Simulation summary

According to HSE06, C3Nb3Zr [R3m] (at 3 GPa) has a calculated band-gap energy of 0.00 eV.
At the PBEsol level, CHf2 [P-3m1] shows a calculated band-gap energy of 0.00 eV.
According to r2SCAN, BrCl2F4IK4 [Amm2] (-1.5% equibiaxial strain in (001)) has a lattice parameter a of 5.328 angstrom, a lattice parameter b of 5.330 angstrom, a mass density of 2.963 g/cm^3, an average nearest-neighbor distance of 2.441 angstrom and a shortest Cl–neighbor distance in the first coordination shell of 2.223 angstrom.
According to PBEsol, AgAlCd2Te4 [I-42m] (at 6 GPa) (remark: doubtful) has an average high-frequency dielectric constant of 8.817 and a n_avg (long-wavelength limit, mean over directions) of 2.969.
At the r2SCAN level, C2GeSi5 [P3m1] shows a density of states within about 0.2 eV of the Fermi energy of 0.125 states/eV per atom.
At the SOGGA level, CuHf [P4/nmm] (lattice fixed to that of HfPd) (remark: without LO-TO splitting) shows a highest-frequency Γ mode without LO–TO splitting of 161 cm-1.
At the SG4 level, CaO2S2Sr3 [P4/mmm] shows a bulk modulus of 65 GPa.
At the PBEsol level, CdMg2Te4Zn [Cm] (under uniaxial strain of -1.5% in the [010] direction) shows a calculated band-gap energy of 1.35 eV.